Computed values

[PBEsol] ordered Cd0.5Hg0.5Te in P3m1, at 1 GPa: change in volume = -2.262 %
[rVV10] Ta2Si4C5 in R-3m, at 3 GPa: change in volume = -1.731 %
[PBEsol] TaVS5 in I4mm, at 1 GPa: change in volume = -1.792 %
[PBE] MgIrAs2 in R3m, at 1.5 GPa: change in volume = -2.047 %
[PBE] LaYCr2O6 in R3, at 7.5 GPa: change in volume = -4.299 %
[r2SCAN+D3(BJ)] Zr2Sn2S7Se in P3m1, at 0.5 GPa: change in volume = -1.658 %
[PBEsol] TaSbO5 in I4mm, at 10 GPa: change in volume = -7.598 %
[PBEsol] RuCoNiSi6 in P3m1, at 3 GPa: change in volume = -1.621 %
[PBE] PbSiGe2 in P3m1, at 6 GPa: change in volume = -9.240 %
[r2SCAN] ZrCo6Ge3Si3 in P-6m2, at 6 GPa: change in volume = -2.793 %
[PBEsol] Pt2Ge in P6_3/mmc, at 15 GPa: change in volume = -6.883 %
[PBE] ordered Sc0.5Ga0.5N in P4/mmm, at 6 GPa: change in volume = -2.944 %
[PBE] dinickel germanide (Ni2Ge) in P6_3/mmc, at 5 GPa: change in volume = -2.614 %
[PBEsol] Co2NiSi6 in P-3m1, at 4 GPa: change in volume = -2.005 %
[r2SCAN+rVV10] GaAl2B3N6 in P3m1, at 2 GPa: change in volume = -1.188 %
[LDA] Bi2TiAlO6 in I4/m, at 12 GPa: change in volume = -4.990 %
[PBEsol] Li2SrSnS4 in I-42m, at 1 GPa: change in volume = -2.320 %
[rev-vdW-DF2] CdPbAsCl in P3m1, at 3 GPa: change in volume = -8.895 %
[PBE] Hf2S in P63/mmc, at 12 GPa: change in volume = -7.457 %
[PBE+D3(BJ)] ZrNCl in R-3m, at 1.5 GPa: change in volume = -2.999 %
[PBE] Co2RhNiP2 in P-62m, at 15 GPa: change in volume = -6.258 %
[PBE+D3(BJ)] TiReSe4 in P-6m2, at 2 GPa: change in volume = -3.751 %
[PBEsol] ordered Sc0.25In0.25Al0.5N in P3m1, at 4.5 GPa: change in volume = -2.563 %
[PBE] Sn2ZrTiO6 in P4mm, at 2 GPa: change in volume = -3.268 %
[PBE] ordered Hf0.5Zr0.5 in P-6m2, at 3 GPa: change in volume = -2.793 %
[PBE] Ti2PN in P4/mmm, at 6 GPa: change in volume = -3.190 %
[PBE] Cd3F2Br4 in I4/mmm, at 3 GPa: change in volume = -8.844 %
[PBE] PbTi2SnO6 in P4/mmm, at 3 GPa: change in volume = -1.658 %
[PBE+D3(BJ)] HgBi2TiO6 in P4mm, at 4 GPa: change in volume = -5.075 %
[PBEsol] CuAu-I ordered In0.5Ga0.5As, at 4.5 GPa: change in volume = -6.211 %
[PBE+D3(BJ)] TaReSe4 in P-6m2, at 1 GPa: change in volume = -2.062 %
[PBEsol] ordered Ta0.5Nb0.5InSe2 in P-6m2, at 4.5 GPa: change in volume = -7.082 %